Simulation summary

Crystal  Symmetry  Case  Functional  Remark  Result
amorphous In-Ga-Zn oxide (In:Ga:Zn = 1:4:1)  -  Ga atom (bonded to 4 O; 3.23 Å from the defect) at interstitial H (charge -1; as H on metal; nearest metals In at 1.8 Å, In at 3.0 Å, Ga at 3.1 Å, Ga at 3.2 Å and Ga at 3.2 Å)  HSE06 on r2SCAN geometries  such values missed their lab check; a learned potential made the glass; usually not the lowest form at this charge; includes a lasting rearrangement of the glass  quadrupole coupling C_Q of ⁷¹Ga 24.3 MHz
adsorbate-free MgO(100)  -  reaction Si2Cl6 → SiCl3* + SiCl3* (dissociative adsorption; SiCl3 = trichlorosilyl), A = 1.41 nm² per surface cell  HSE06-D3(BJ)//r2SCAN+rVV10  not checked against measurements  reaction energy (from the separated reactants to the product) -2.08 eV
Ge on Ga's site with added H near the interface of Al2O3 on cation-terminated In0.5Ga0.5As(001)  -  3.6 Å beneath interface 1 in In0.5Ga0.5As, upper cation-terminated (001) In0.5Ga0.5As–Al2O3 interface  DFT-HSE06  one site in one model; the passivant doesn't stay bonded at the defect; includes a wider rearrangement of the stack; not checked against measurements  binding energy (positive if bound) relative to a free H atom (Fermi level at the VBM of In0.5Ga0.5As) 1.88 eV; binding energy (positive if bound) relative to a free H atom (Fermi level at mid-gap of In0.5Ga0.5As) 1.62 eV; binding energy (positive if bound) relative to a free H atom (Fermi level at the CBM of In0.5Ga0.5As) 1.36 eV
bare Mo(110)  -  ordered monolayer of C6H6O (R-OH → RO* + ½ H2, R = phenyl), 4.09 molecules per nm², 2 per cell  BEEF-vdW on rev-vdW-DF2 geometries  not checked against measurements; a ring has leant over, and binds through its carbons  reaction energy per molecule (from the uncoated surface and the gas, negative if favourable) -1.40 eV
reaction RhCp(CO)2* → RhCp(CO)* + CO* on Rh(111) precovered with 7.6 CO per nm²  -  in-plane cell area 1.57 nm²  harmonic transition-state theory on RPBE//rev-vdW-DF2  may be too fast, as any rise to the separated fragments isn't counted  log10 of the forward rate constant in s⁻¹ (200 °C) 12.3; log10 of the forward rate constant in s⁻¹ (300 °C) 12.4; log10 of the forward rate constant in s⁻¹ (400 °C) 12.4; log10 of the reaction probability per collision from the gas (300 °C, if the layer doesn't block it) -6.7
Os2Al3  I4/mmm  free-standing 0.63 nm diameter [110] nanowire, 10 atoms per repeat, as Al6Os4  PBEsol on rescaled r2SCAN geometries  not checked against measurements  excess energy over the bulk crystal (0 K) 1.378 eV/atom; excess energy per nominal surface area (0 K) 2.55 J/m²
isolated slab with 5 metal-atom layers built from bulk non-polar Pbcn ZrO2 in the (111) orientation  -  2 adsorbed H2O per face per 48 Å² surface unit cell, indices based on a 5.0 × 5.6 × 5.2 Å unit cell  LDA on r2SCAN+rVV10 geometries  the same calculation in r2SCAN+rVV10 missed its lab check; the Pbcn crystal isn't quite a minimum; the bare film is only metastable; it may have no barrier to the lower form; only metastable  energy change from the bare film (per H2O taken up, negative if favorable) -2.032 eV
NiSi2  Fm-3m  randomly placed F atoms on Si sites, 5.8 per 100 lattice sites, or 9% of the Si sites  DFT-PBEsol  many defects may have changed form on relaxing; not fully relaxed  root-mean-square displacement of the atoms from their lattice sites 0.32 Å; largest principal strain against the perfect crystal at equal volume (in any cell, uncertain by up to 2 points) 0.7 %
AlClF/RuAl(110) with mixed Al/Ru termination  -  -  optB88-vdW//rev-vdW-DF2  the same calculation in rev-vdW-DF2 missed its lab check  formation energy (against Al(s), HCl(g), HF(g) and H2(g)) -4.28 eV
LuCu2  Imma  (100) single crystal, transport along [010], fully diffuse surface scattering (p = 0)  r2SCAN + a Boltzmann size-effect model  not checked against measurements; its bulk resistivity comes from a calculation that missed its lab check  thin-film resistivity at 295 K (5 nm thick) 28.2 μΩ cm; thin-film resistivity at 295 K (10 nm thick) 24.8 μΩ cm; thin-film resistivity at 295 K (20 nm thick) 22.9 μΩ cm
hexagonal GaN  -  scandium-boron pair (ScGa–BGa), charge +1, Cs symmetry, local vibrational mode: the highest of 8, mainly a stretch of N-B  RPBE at r2SCAN's lattice  -  harmonic wavenumber 1011 cm-1
surface reaction SiBrI3* → SiI3* + Br* over ZrSi2(021), Si-terminated, axes c < a < b  -  -  harmonic transition-state theory on RPBE//rev-vdW-DF2  an adsorbed state has a lower form, perhaps behind a barrier; the surface itself rearranges; only an estimate, as no saddle converged; the reactant is unbound in this method, so this means little  log10 of the forward rate constant in s⁻¹ (200 °C) 6.9; log10 of the forward rate constant in s⁻¹ (300 °C) 7.8; log10 of the forward rate constant in s⁻¹ (400 °C) 8.3
the reaction Al(N(CH3)2)3I* → Al(N(CH3)2)3* + I* on Al/Cu-terminated θ-CuAl2(101)  -  -  rev-vdW-DF2  this method puts whole depositions too far uphill  reaction energy (each species adsorbed separately) -0.38 eV
Si(111)–OH (one OH per topmost Si) after Cl substitution at 7.8 sites per nm²  -  surface area of 1.15 nm² per cell  r2SCAN+rVV10  this method missed its lab check on level shifts  shift of the vacuum level from the unmodified surface (against the potential deep in the slab) 1.47 eV
reaction Sc(Me-amd)Cp2* → ScCp2* + Me-amd* on Al/Sc-terminated Al3Sc(111) precovered with 6.9 H per nm²  -  2.03 nm² cell, Me-amd: N,N'-dimethylacetamidinate  harmonic transition-state theory on RPBE//rev-vdW-DF2  the search may have missed a lower arrangement of the layer; any barrier to entering the layer is left out; only an estimate, as no saddle converged; may be too fast, as any rise to the separated fragments isn't counted; further bonds break past the saddle  log10 of the reaction probability per collision from the gas (300 °C, if the layer doesn't block it) -27.9
YAl3N4  Cm  strontium atom occupying an aluminum lattice site (SrAl), ordered alloy, Wyckoff position 2a, coordinated by 4 N at an average distance of 1.96 Å  DFT-HSE06  a lower state may be missing; a charge may not be stable; a further charge may be stable; not checked against measurements  highest stable charge 1 e
rutile SnO2  P42/mnm  carbon atom occupying an oxygen lattice site (CO), defect charge -1, spin moment 1 μB, n_def = 1×10²⁰ cm⁻³, scattering by free carriers excluded, direction-averaged  r2SCAN + T-matrix and Boltzmann transport  this method missed its lab check on dopants that give free carriers; the defect's scattering is probably a little low; leaves out scattering by the defect's spin or reorientation  lattice thermal conductivity at 200 K 68.3 W/(m K); lattice thermal conductivity at 400 K 30.8 W/(m K); lattice thermal conductivity at 600 K 19.8 W/(m K)
adsorbate-free Ir(111) surface  -  ordered monolayer of the thiol C12H10S (R-SH → RS* + ½ H2, R = biphenyl-4-yl), surface density 4.49 molecules per nm², 2 in each cell  rev-vdW-DF2  this kind of calculation missed its lab check  monolayer thickness (from the uncoated surface's top atom to the molecules', not counting H) 9.5 Å
gas-phase reaction of Mo(N(CH3)2)4 with N2H4 to form Mo(N(CH3)2)3(NH2NH) and HN(CH3)2  -  -  PW6B95-D3(BJ)//ωB97X-D3(BJ)  the same calculation in ωB97M-V missed its lab check on transition metals' reaction enthalpies  reaction enthalpy at 298 K -2.3 kJ/mol
pyridine adsorbed on α-cristobalite SiO2(101) with 4.9 NH2 per nm²  -  coverage 0.61 × 10¹⁴ cm⁻², molecular state  rev-vdW-DF2//r2SCAN+rVV10  not checked against measurements; the surface is metastable, as it has a lower form  adsorption energy (negative if bound) -0.49 eV
Si2N2O  Cmc21  manganese atom occupying a silicon lattice site (MnSi), overall spin moment 3 μB when the defect charge is 0, 4 μB when it is -1  DFT-HSE06  such values missed their lab check  relaxation energy (charge 0, from the geometry of charge -1) 0.92 eV; Huang Rhys factor (charge 0, from the geometry of charge -1) 15; effective phonon energy (charge 0, along the 0/-1 configuration coordinate) 52 meV; relaxation energy (charge -1, from the geometry of charge 0) 1.00 eV; Huang Rhys factor (charge -1, from the geometry of charge 0) 17; effective phonon energy (charge -1, along the 0/-1 configuration coordinate) 51 meV
RuSi  Pm-3m  Sc migration by the vacancy mechanism, on Ru's site, paired with a vacancy of Ru  optB86b-vdW on r2SCAN geometries  not checked against measurements; may not be converged with the cell's size  solute-vacancy binding energy (positive if they attract) 0.39 eV
otherwise clean AlN(10-10)  -  reaction N2H4(g) + H* → N2H3* + H2(g) (exchange with a surface group; the molecule's H atom bonds to the surface group's H atom, and the rest of the molecule stays on the surface) at a surface Al atom, 1.23 nm² cell  HSE06-D3(BJ)//r2SCAN+rVV10  its k-points omit Γ, so the gap may be too wide  calculated gap of the thin slab with its surface states (before the step) 4.07 eV; highest occupied level of the slab (before the step, relative to vacuum) -6.36 eV; lowest unoccupied level of the slab (before the step, relative to vacuum) -2.29 eV; calculated gap of the thin slab with its surface states (after the step, with any gaseous product gone) 3.91 eV; highest occupied level of the slab (after the step, with any gaseous product gone, relative to vacuum) -5.74 eV; lowest unoccupied level of the slab (after the step, with any gaseous product gone, relative to vacuum) -1.83 eV
HfO2  Pca21  Sc on Hf's site next to Si on Hf's site, charge 0, spin 1/2, about C1 symmetry, nucleus: Hf with 7 O at 2.03 to 2.29 Å, 4.77 Å from the atom with the most spin  r2SCAN on HSE06 geometries  a lower, rearranged state exists; the electron may be partly the host's own; the isotropic part lacks core polarization  isotropic ¹⁷⁷Hf hyperfine coupling a 2.11 MHz; axial ¹⁷⁷Hf hyperfine coupling b (A∥ = a + 2b) 0.38 MHz
SiC  F-43m  Al_Si substitutional defect at a 30° Shockley partial with Si core, Burgers vector 1/6⟨112⟩, line along ⟨110⟩, glide plane (111), core structure: glide set, with its core atoms paired along the line, one defect per 12.3 Å of line  dielectric-dependent r2SCAN hybrid on r2SCAN geometries  the same calculation in r2SCAN missed its lab check in Si  binding energy to the dislocation (positive if they attract, Fermi level at mid-gap, charge +1 at the core and -1 in the bulk) 0.86 eV
the aqueous equilibrium [Sc(H2O)7]³⁺ + C10H12N2O8⁴⁻ ⇌ [Sc(C10H12N2O8)(H2O)]⁻ + 6 H2O  -  ligand, in any protonation state: ethylenediaminetetraacetate  PBE0-D3(BJ)/SMD//B3LYP-D4 with no outer waters  the same calculation in ωB97M-V/SMD missed its lab check; the method's mean absolute error on like measurements is 10.0 log units  log10 of the binding constant at 25 °C 64.1
amorphous indium gallium zinc oxide with an atomic ratio of In:Ga:Zn = 2:3:1  -  Ga atom (bonded to 5 O at 1.87 to 2.11 Å), defect-free quenched configuration #6  HSE06 on r2SCAN geometries  such values missed their lab check; a learned potential made the glass  quadrupole coupling C_Q of ⁷¹Ga -14.2 MHz
ScF3(100) at its fivefold site  -  reaction Sc* + 3 F* + 2 THF(g) → Sc vacancy + ScF3(THF)2(g) at a top Sc atom (originally bonded to 5 F), 1.62 nm² cell  ωB97M-V//r2SCAN+rVV10  not checked against measurements; includes a rearrangement of the surface; the vacancy's form may be peculiar to r2SCAN+rVV10  overall reaction energy per atom removed 2.93 eV
CoAl  Pm-3m  [110] tensile deformation with full transverse and shear relaxation  DFT-PBEsol  -  true tensile stress (at 1% tensile strain) 3.12 GPa; true tensile stress (at 2.5% tensile strain) 7.69 GPa; true tensile stress (at 5% tensile strain) 14.6 GPa; true tensile stress (at 7.5% tensile strain) 20.6 GPa; true tensile stress (at 10% tensile strain) 25.5 GPa
cluster of 3 Co atoms on the bare (010) surface of α-MoO3  -  most stable configuration found, no reaction with the surface  DFT-PBEsol  the same calculation in r2SCAN+rVV10 missed its lab check  energy per atom relative to the bulk metal 1.19 eV; binding energy per atom against free atoms (positive if bound) 4.63 eV
the aqueous cleavage of the Sn-O bond of Sn(OH)3-OIn(OH)2(H2O) (a cluster model of an oxide of In, Ga, Zn or Sn, such as IGZO or ITO) by HF with H3O⁺  -  3 further explicit waters, etchant at 1 mol/L, its parts already together, a path on which the metal first binds the new group  r2SCAN-D4/SMD//B3LYP-D4  this method missed its lab check; includes the metal's uptake of water; the metal may hold too few waters; forms with a further bridge, which can be much lower, were left out  Gibbs energy of the first intermediate relative to the separated reactants (with the bond whole and a new group other than water on the metal, 25 °C) -186.3 kJ/mol; Gibbs energy of the second intermediate relative to the separated reactants (with the bond whole and a new group other than water on the metal, 25 °C) -137.3 kJ/mol; Gibbs energy of the third transition state relative to the separated reactants (Sn-O breaks, 25 °C) -132.2 kJ/mol; Gibbs energy of the product complex relative to the separated reactants (25 °C) -162.4 kJ/mol
perovskite CaTiO3 with 4 Ca replaced by Ba and 4 Ti by Zr in a supercell of 8 formula units  -  one special quasirandom structure, stress-free, space group P1, pseudo-cubic axes ordered a ≤ b ≤ c  DFT (LDA)  not checked against measurements; the perovskite cell's tilts and polarity may come from its cation order  largest deviation of a cell angle from 90° 0.1 degrees